DFT results

Sc2Rh5BeB2 [P4/mbm] / r2SCAN / reflectivity (450 nm): 46 % / reflectivity (550 nm): 49 % / reflectivity (633 nm): 49 % / reflectivity (650 nm): 49 %